Computed values

Task: estimate the r²SCAN result for In5CuLa6 (Cmmm).
Answer: width of hyperbolic range 0.00 eV and mean interband ε2 from 800 to 2500 nm 35

Q: What does r²SCAN give for In2ZnRh2Mg5 (P4/mbm)?
A: The width of hyperbolic range is 0.00 eV and the mean interband ε2 from 800 to 2500 nm is 43.

Q: What does r²SCAN give for SnNiSb (Pmn21)?
A: The width of hyperbolic range is 0.19 eV and the mean interband ε2 from 800 to 2500 nm is 27.

Q: What does r²SCAN give for GaPt2SrSi (P4/nmm)?
A: The width of hyperbolic range is 0.00 eV and the mean interband ε2 from 800 to 2500 nm is 40.

Q: What does r²SCAN give for CuPtCa2 (P21/m)?
A: The width of hyperbolic range is 0.00 eV and the mean interband ε2 from 800 to 2500 nm is 21.

Task: estimate the r²SCAN result for GaZnAu2Ba (I-4m2).
Answer: width of hyperbolic range 0.00 eV and mean interband ε2 from 800 to 2500 nm 32

Task: estimate the r²SCAN result for Ba2Pt3ZnSi4 (P-4m2).
Answer: width of hyperbolic range 0.00 eV and mean interband ε2 from 800 to 2500 nm 30

Task: estimate the r²SCAN result for MgCu2 (P63/mmc).
Answer: width of hyperbolic range 0.00 eV and mean interband ε2 from 800 to 2500 nm 41

Q: What does r²SCAN give for YCa2S3 (Immm)?
A: The width of hyperbolic range is 0.00 eV and the mean interband ε2 from 800 to 2500 nm is 1.0.

Task: estimate the r²SCAN result for Mg2PdGa3 (P63/mmc).
Answer: width of hyperbolic range 0.00 eV and mean interband ε2 from 800 to 2500 nm 49

Q: What does r²SCAN give for Al2Mg3 (Cmmm)?
A: The width of hyperbolic range is 0.00 eV and the mean interband ε2 from 800 to 2500 nm is 52.

Q: What does r²SCAN give for VWMo3 (Cmcm)?
A: The width of hyperbolic range is 0.00 eV and the mean interband ε2 from 800 to 2500 nm is 36.

Q: What does r²SCAN give for Mo2Nb (Fmmm)?
A: The width of hyperbolic range is 0.00 eV and the mean interband ε2 from 800 to 2500 nm is 37.

Q: What does r²SCAN give for Zn9Cu2Mg3 (Immm)?
A: The width of hyperbolic range is 0.00 eV and the mean interband ε2 from 800 to 2500 nm is 69.

Task: estimate the r²SCAN result for Al3Au4MgBa2 (P-4m2).
Answer: width of hyperbolic range 0.00 eV and mean interband ε2 from 800 to 2500 nm 38

Task: estimate the r2SCAN+rVV10 result for RhLaSb (I41md).
Answer: width of hyperbolic range 0.00 eV and mean interband ε2 from 800 to 2500 nm 23

Task: estimate the r²SCAN result for Au2GeBi (R-3m).
Answer: width of hyperbolic range 0.00 eV and mean interband ε2 from 800 to 2500 nm 58

Q: What does r²SCAN give for GaPd3La4 (Pmm2)?
A: The width of hyperbolic range is 0.00 eV and the mean interband ε2 from 800 to 2500 nm is 39.

Q: What does r²SCAN give for Ru2La2Ca3 (C2/m)?
A: The width of hyperbolic range is 0.00 eV and the mean interband ε2 from 800 to 2500 nm is 27.

Q: What does r²SCAN give for InNiMg3 (C2/m)?
A: The width of hyperbolic range is 0.00 eV and the mean interband ε2 from 800 to 2500 nm is 45.

Q: What does r²SCAN give for Ga12ScY3 (P4/mmm)?
A: The width of hyperbolic range is 0.00 eV and the mean interband ε2 from 800 to 2500 nm is 32.

Q: What does r²SCAN give for tetragonal Nb4N3?
A: The width of hyperbolic range is 0.00 eV and the mean interband ε2 from 800 to 2500 nm is 32.

Q: What does r²SCAN give for HfAu5 (Cmmm)?
A: The width of hyperbolic range is 0.00 eV and the mean interband ε2 from 800 to 2500 nm is 32.

Task: estimate the r²SCAN result for Sn2Ag5Sr (Immm).
Answer: width of hyperbolic range 0.00 eV and mean interband ε2 from 800 to 2500 nm 28